tetragonal ordered HgS0.5Te0.5 (I-42d, No. 122), iodine substituting for sulfur, 1 in every 8 substituted by MS1 (remark: doubtful: it includes the strain energy of another functional's geometry) => substitution energy E_sub -0.01 eV
orthorhombic Br9Cs5Nb2S4 (Immm, No. 71), neutral bromine monovacancy (site 3 of 3), 40-atom supercell by HSE06 (remark: doubtful) => calculated largest energy gap near the Fermi level 1.703 eV
orthorhombic CoZr4 (Ibam, No. 72), (010) face, film 12.6 angstroms in thickness by EAM (force field) => surface energy per unit area 1.38 J/m^2
La4YIn5 (P4/mmm), (101) surface, 11.2 Å film by rev-vdW-DF2 => work function 3.41 eV
orthorhombic Pd3Rb2S4 (Fddd, No. 70) by MACE-MPA-0 (machine-learned potential) => formation energy -0.74 eV/atom
orthorhombic Ir4MnV3 (Cmmm, No. 65), nickel substituting for iridium (site 2 of 2), 1 in every 16 substituted by PBEsol => DOS near E_F (about ±0.4 eV) 0.916 states/eV per atom, spin polarization near the Fermi level -0.20 %, net magnetic moment of the simulation cell (spin only) 2.024 μB, largest local magnetic moment (spin contribution) 1.773 μB
monoclinic Al3Ga2Zn2 (C2/m, No. 12), (100) face, film 17.1 angstroms in thickness by HSE06 => calculated energy gap 0.00 eV
InBiSe2 (R-3m), (10-10) surface, 11.0 Å film by HSE06 (remark: doubtful: it includes the strain energy of another functional's geometry) => surface energy per unit area 0.25 J/m^2